DFT results

At the GGA-PBEsol level, monoclinic Mn3BeSe4 (Cm) shows a mean distance from the Se site to its 4 nearest neighbours of 2.407 Å.

According to r²SCAN, monoclinic ordered Al0.25Ga0.75Se (C2) has a mean distance from the Se site to its 4 nearest neighbours of 2.648 Å.

At the r²SCAN level, monoclinic Zn2CdBeSe4 (Cm) shows a mean distance from the Se site to its 4 nearest neighbours of 2.457 Å.

At the HSE level, monoclinic MnCaSe2O8 (C2/m) shows a mean distance from the Se site to its 4 nearest neighbours of 1.637 Å.

According to r²SCAN, tetragonal PtSeO4 (I-4) (remark: doubtful: two programs disagree under PBEsol) has a mean distance from the Se site to its 4 nearest neighbours of 1.685 Å.

According to GGA-PBEsol, monoclinic PdSeO4 (palladium selenate) (C2/c) has a mean distance from the Se site to its 4 nearest neighbours of 1.682 Å.